Simulation summary

compound & system & theory & remark & result \\
\hline
Co(iPr-amd)2 adsorbed on Co/Si-terminated CoSi(100) precovered with 5.1 Cl per nm² & 1.56 nm² cell, iPr-amd: N,N'-diisopropylacetamidinate & rev-vdW-DF2 & includes a transfer of charge that depends on the cell, and is probably overstated & longest Co-C bond length in the adsorbate 2.36 Å; maximum C–C bond distance in the adsorbate 1.53 Å; longest Co-N bond length in the adsorbate 1.91 Å; longest C-N bond length in the adsorbate 1.46 Å \\
CH$_3$I bound to the Si-terminated (210) face of HfSi (unit cell with b < c < a) & - & rev-vdW-DF2 & this method missed its lab check & adsorption energy ΔE$_{ads}$ (exothermic negative) -0.99 eV; formation energy referenced to gas-phase CH$_4$, HI and H$_2$ -0.33 eV \\